First-principles data

Within r2SCAN+rVV10, monoclinic (P21/c) HfO2 with Sc on 6.25% of the cation sites and V on 6.25% of the cation sites (stress-free, one quasi-random Hf28Sc2V2O64 cell) is found to have an average transverse effective charge Z*T of Sc of 3.99 e, an average transverse effective charge Z*T of Hf of 5.19 e, an average transverse effective charge Z*T of V of 5.61 e and an average transverse effective charge Z*T of O of -2.57 e.